ordered W₀.₅Mo₀.₅Te₂ (P6̄m2, #187), vanadium-on-W substitution, on 1 of 4 sublattice sites by PBEsol (remark: doubtful: the moment doesn't fit the electron count, so bands are partly filled on this k-mesh) -> calculated largest gap near EF 0.445 eV, calculated ε(lowest unoccupied) − ε(highest occupied) 0.000 eV
cotunnite-type CaH₂, La-on-Ca substitution, on 1 of 8 sublattice sites by B3LYP -> calculated largest gap near EF 3.126 eV, calculated ε(lowest unoccupied) − ε(highest occupied) 0.286 eV, M_tot per cell 1 μB, largest local magnetic moment (spin contribution) 0.117 μB
AlGa₂PAs₂ (Pm, #6) by PBEsol -> calculated largest gap near EF 1.003 eV, calculated ε(lowest unoccupied) − ε(highest occupied) 1.003 eV
ordered Hf₀.₂₅Ti₀.₇₅O₂ (P4̄m2, #115) by RPBE -> calculated largest gap near EF 2.106 eV, calculated ε(lowest unoccupied) − ε(highest occupied) 2.106 eV
CaH2O2 (P-3m1) by PBE0 -> calculated largest gap near EF 6.891 eV, calculated ε(lowest unoccupied) − ε(highest occupied) 6.891 eV
MoW₃SSe₇ (P3m1, #156), neutral vacancy on the Se sublattice (site 4 of 7), simulation box of 36 atoms by HSE06@PBE -> calculated largest gap near EF 0.998 eV, calculated ε(lowest unoccupied) − ε(highest occupied) 0.998 eV
Ge5Si (P21) by HSE03 -> calculated largest gap near EF 0.851 eV, calculated ε(lowest unoccupied) − ε(highest occupied) 0.851 eV
O1-NiO2 (P-3m1), under -0.5% of biaxial strain in the (0001) plane by HSE06 -> calculated largest gap near EF 2.268 eV, calculated ε(lowest unoccupied) − ε(highest occupied) 2.268 eV
MoW₃S₆Se₂ (Cm, #8) by rev-vdW-DF2 -> calculated largest gap near EF 0.782 eV, calculated ε(lowest unoccupied) − ε(highest occupied) 0.782 eV
SnGe3Si2N8 (Pm), neutral N vacancy (site 5 of 8), 28-atom cell by LDA -> calculated largest gap near EF 1.305 eV, calculated ε(lowest unoccupied) − ε(highest occupied) 0.000 eV
ZrGeO4 (Cmmm), neutral Zr-on-Ge antisite, 24-atom cell by HSE06@PBE -> calculated largest gap near EF 3.971 eV, calculated ε(lowest unoccupied) − ε(highest occupied) 3.971 eV
SiC (Cm) by LDA -> calculated largest gap near EF 0.575 eV, calculated ε(lowest unoccupied) − ε(highest occupied) 0.575 eV [measured: SiC (6H, P63mc): band gap = 3.0 eV (298 K)]
La₂Si₂O₇ (P2₁/m, #11) by r2SCAN+D3(BJ) -> calculated largest gap near EF 5.482 eV, calculated ε(lowest unoccupied) − ε(highest occupied) 5.482 eV
ordered Sc₀.₂₅In₀.₇₅N (Pm3̄m, #221) by PBE -> calculated largest gap near EF 0.241 eV, calculated ε(lowest unoccupied) − ε(highest occupied) 0.241 eV
CsK5Cl6 (C2/m), Te substituting for Cl (next to 6 K), 16.7% Te by mBJ (remark: doubtful) -> calculated largest gap near EF 3.922 eV
ordered In₀.₅Al₁.₅O₃ (R3, #146) by PBE0 -> calculated largest gap near EF 5.981 eV, calculated ε(lowest unoccupied) − ε(highest occupied) 5.981 eV
orthorhombic BaCl2 (Pnma), neutral Cl vacancy (3-fold site), 24-atom cell by r2SCAN -> calculated largest gap near EF 4.318 eV, calculated ε(lowest unoccupied) − ε(highest occupied) 0.756 eV
wurtzite CdS (P6₃mc, #186), neutral vacancy on the Cd sublattice, simulation box of 36 atoms by LDA (remark: doubtful: the moment doesn't fit the electron count, so bands are partly filled on this k-mesh) -> calculated largest gap near EF 1.005 eV, calculated ε(lowest unoccupied) − ε(highest occupied) 0.000 eV [measured: undoped CdS (P63mc): band gap = 2.4 eV (295 K)]
In3GaN4 (P3m1), neutral N vacancy (site 4 of 4), 32-atom cell by PBEsol -> calculated largest gap near EF 0.806 eV, calculated ε(lowest unoccupied) − ε(highest occupied) 0.000 eV
Rb2BrI (P4/mmm), neutral Br-on-I antisite, 32-atom cell by PBE0 -> calculated largest gap near EF 5.816 eV, calculated ε(lowest unoccupied) − ε(highest occupied) 5.816 eV
ilmenite TiMgO₃ by PBEsol -> calculated largest gap near EF 3.665 eV, calculated ε(lowest unoccupied) − ε(highest occupied) 3.665 eV [measured: band gap = 3.7 eV (298 K)]
SnCa₃Se₄ (Pmmm, #47), neutral antisite Sn on the Se sublattice (site 3 of 3), simulation box of 32 atoms by r2SCAN+D3(BJ) (remark: doubtful: the moment doesn't fit the electron count, so bands are partly filled on this k-mesh) -> calculated largest gap near EF 0.469 eV, calculated ε(lowest unoccupied) − ε(highest occupied) 0.000 eV
ordered Sn₀.₄Si₀.₆C (R3m, #160), Bi-on-Si substitution (site 2 of 3), on 1 of 9 sublattice sites by AM05 -> calculated largest gap near EF 0.307 eV, calculated ε(lowest unoccupied) − ε(highest occupied) 0.000 eV
LaBa₂SbO₆ (R3̄, #148), Mg-on-La substitution, on 1 of 4 sublattice sites by HSEsol -> calculated largest gap near EF 4.752 eV, calculated ε(lowest unoccupied) − ε(highest occupied) 0.316 eV, largest local magnetic moment (spin contribution) 0.072 μB